First-principles data

Task: estimate the HSE result for a technetium-for-hafnium substitution in monoclinic HfO$_{2}$ in P2$_{1}$/c, #14 (lowest-energy configuration for each charge state) (remark: the supercell may bias an open shell's anisotropy; not checked against measurements).
Answer: strain derivative of the defect formation energy, dE_f/dε, for biaxial tension in the (001) plane, q = -1, EF at the VBM 6 meV/% and strain coefficient of the formation energy for uniaxial stress along [100], tension positive, charge state q = -1, EF = VBM -53 meV/%

Task: estimate the r2SCAN + harmonic transition-state theory result for interstitial B (Bᵢ) diffusion in trinickel aluminide in Pm3̄m (remark: not checked against measurements; run without spin, though r2SCAN would give the crystal moments).
Answer: log10 diffusivity (m²/s, T = 100 °C) -39.1, log10 diffusivity (m²/s, T = 400 °C) -24.1, log10 diffusivity (m²/s, T = 800 °C) -17.1, activation energy for diffusion from the Arrhenius slope at 400 °C 2.51 eV and common logarithm of the diffusion frequency factor D₀ in m²/s at 400 °C -5.3

Task: estimate the CCSD(T)//ωB97X-D3(BJ) result for the gas-phase dissociative electron attachment e⁻ + NEt → H2CN⁻ + CH3 (parent molecule: ethylnitrene) (remark: not checked against measurements).
Answer: Eth (thermochemical, 0 K) 0.41 eV

Task: estimate the DFT-LDA result for rock salt Al0.67Sc0.33N with Gd on 16.7% of the cation sites (stress-free, one quasi-random Al24Sc16Gd8N48 cell) (remark: not checked against measurements).
Answer: lattice parameter a 4.361 Å